First-principles data

crystal	space group	theory	remark	hole effective mass m_h* harmonically averaged over directions [mₑ]
monoclinic Bi4O3S3	C2	PBE+D3	-	0.470
LiGaSn2O6	R3	PBE	doubtful	2.063